| formula | case | functional | remark | result |
|---|---|---|---|---|
| P substituting for one Si atom at a depth of 5.0 Å in Ni/Si-terminated NiSi(010) | axes b < a < c | RPBE on rescaled rev-vdW-DF2 geometries | the same calculation in rev-vdW-DF2 missed its lab check on pure metals | P-on-Si defect formation energy E_f (chemical potentials: gas-phase PH3 − 3/2 H2 for P, elemental solid for Si) 0.30 eV |
| surface reaction cyclo[CH2CH2CH2CH2CH2CH2](ads) → cyclo[CH2CH2CH2CH2CH2CH](ads) + H(ads) on Ni(111) | - | harmonic transition-state theory on RPBE//rev-vdW-DF2 | - | 300 °C reverse rate constant per site at unit coverages, log10(k/s⁻¹) 10.0; log10 γ at 300 °C, γ = reaction probability per gas-surface collision -14.4 |